First-principles data

| compound | space group | method | result |
|---|---|---|---|
| orthorhombic Pd2RhFe3 | Pmm2 | r²SCAN | maximum local moment m_max 3.56 μ_B; Js 1.57 T; spin polarization ratio at the Fermi energy (absolute value) 57 %; energy of the lowest non-ferromagnetic order relative to the ferromagnetic state 15 meV per magnetic atom |
| hexagonal OsCrBa2O6 | P-6m2 | HSE06 | enthalpy of formation -2.21 eV per atom |
| monoclinic CrKP2Se7 | C2 | r²SCAN | density ρ 3.79 g/cm3; E_hull (compound itself excluded from the hull) -2 meV per atom; cohesive energy (E_coh) 3.15 eV per atom |
| monoclinic WOF3 | C2 | r2SCAN+U+rVV10 | total magnetic moment per atom 0.20 μ_B/atom |